We ran PBE on a 2D sheet of GeBiSbSe4 (remark: doubtful) and found that its work function is 5.57 eV.
We ran r²SCAN on a (001) film of Mg2Ag (about 10 Å thick) and found that its work function is 3.42 eV.
We ran LDA (VWN) on gold replacing palladium (Au_Pd) in cubic LiPdGa2 in Fm-3m, cubic (1 out of 8) (remark: doubtful: the k-mesh, or the interpolation on it, may be too coarse) and found that its density of states within about 0.4 eV of the Fermi level is 0.243 states/eV per atom.
We ran HSE06 on a (11-20)-oriented surface of rhombohedral Sn2STe in R-3m, rhombohedral (4.3 Å thick) and found that its ionization energy is 5.13 eV.
We ran PBEsol on rhombohedral GeSb2Se2Te2 in R3m, rhombohedral (remark: doubtful: the gap is so narrow that the bands may be inverted) and found that its mean electron effective mass is 0.11 m_e.
We ran PBEsol on a neutral phosphorus vacancy (V_P) in rhombohedral InAlPSb in R3m, rhombohedral (28 atoms per supercell, pure elements as reference) and found that its formation energy is 2.65 eV.
We ran PBE on In2PAs in R3m and found that its volume is 28.0 Å³/atom.
When a (010)-oriented surface of monoclinic Al3GaP4 in Cm, monoclinic (3.9 Å thick) is calculated with PBE0@PBE, the calculated band gap is 3.64 eV.
When a (110)-oriented surface of tetragonal ScInN2 in P4/mmm, tetragonal (4.6 Å thick) is calculated with PBEsol, the electron affinity is 3.79 eV.
We ran PBEsol on a neutral nickel vacancy (V_Ni) in tetragonal CoNiSi4 in P4/mmm, tetragonal (biaxially strained by -2% in the (001) plane, cell of 24 atoms) and found that its mean outward shift of the defect site's first shell of neighbours is -0.062 Å and its largest shift of a host atom is 0.063 Å.
When a (11-20)-oriented surface of rhombohedral Ga5PAs2Sb2 in R3m, rhombohedral (8.2 Å thick) is calculated with LAK, the electron affinity is 3.86 eV.
When chlorine replacing oxygen (Cl_O) (site 2 of 2) in a sheet of MoO2Br2 (doped with 12.5% chlorine) is calculated with PBE, the work function is 6.03 eV.